Simulation summary

crystal; case; method; greatest force pulling the Cl back [eV/Å]; rise of the Cl at the greatest force [Å]; angle of its flight from the normal (as the Cl comes clear) [degrees]; kinetic energy of its lateral motion (as the Cl comes clear) [eV]; kinetic energy of the slab (as the Cl comes clear) [eV]; largest displacement in the slab (as the Cl comes clear) [Å]
Cl-modified Mo(100) (20.2 Cl nm⁻² added to the bare surface); recoil ejection of Cl from the surface, kick along the outward normal to the Cl atom, which has 1 Cl-Mo bond to the surface and lies 2.27 Å below the highest atom, 0.79 nm² cell at 0 K, one trajectory after a recoil of 5.484 eV; r2SCAN molecular dynamics; 1.43; 0.61; 29; 0.31; 0.47; 0.71